DFT results

[r2SCAN+rVV10] orthorhombic GeS(100) on tetragonal CuInSe2(110): work of separation = 0.33 J m-2, shortest interfacial contact distance = 2.81 angstrom, interface dipole potential = -0.46 eV
[r2SCAN+rVV10] Ru(0001) coating on AlF3(10−10): equilibrium interfacial distance d0 = 2.98 angstrom
[DFT (r2SCAN)] crystalline WYN2/ZrO2 stack, with 7 interfacial O atoms per nm² (remark: a learned potential made the glass; this method failed its lab check): Φm,eff = 3.979 eV
[r2SCAN+rVV10] fluorite-type NiSi2(111) on cubic RbBr(100) (remark: this method failed a lab check: work of separation): work of separation = 0.27 J m-2